First-principles data

BeMgCd<sub>2</sub>Te<sub>4</sub> (space group Cm) by r2SCAN-L → ΔH<sub>mix</sub> relative to BeCd<sub>3</sub>Te<sub>4</sub> (Cm) and BeMg<sub>3</sub>Te<sub>4</sub> (Cm) 6.031 meV atom⁻¹